Calculated properties

According to r²SCAN with HSE06 band edges, a P-on-Si substitution in tetragonal silicon disulfide has a no-phonon line energy for hole trapping by the defect in charge state 0 of 2.66 eV, a Franck-Condon shift d_FC for capture of a hole by a center of charge 0 of 1.16 eV, an average phonon energy for hole capture in charge state 0 of 33 meV, a lower bound on the HR factor for hole capture at charge 0 of 35.1, a classical nonradiative hole-trapping barrier (defect charge 0 before capture) of 0.48 eV and a peak emission energy E_em for hole capture at charge 0 (if radiative) of 1.50 eV.